DFT results

crystal & symmetry & system & method & result \\
\hline
HfIrCoAl & F-43m & (110) surface, 4.3 Å film & vdW-DF-cx & density of states within about 0.2 eV of the Fermi energy 0.555 states/eV per atom; largest atomic spin magnetic moment 0.000 μ_B \\
MgMnAu2 & - & slab model of the (110) surface, roughly 9 angstroms thick & HSE06 hybrid DFT & density of states within about 0.2 eV of the Fermi energy 0.355 states/eV per atom; spin polarization near EF -11.01 %; largest atomic spin magnetic moment 4.568 μ_B \\
monoclinic Ga6P5As & P2 & neutral gallium vacancy (V_Ga) (next to 1 As and 3 P), 24-atom supercell, referenced to the pure elements & PET-OMat-S+D3(BJ) (machine-learned potential) & ΔEf 3.98 eV \\
(10-10)-oriented trigonal Cd6SSe5 surface & P31m & slab thickness = 19.2 Å & r2SCAN meta-GGA & CBM depth below vacuum 4.49 eV \\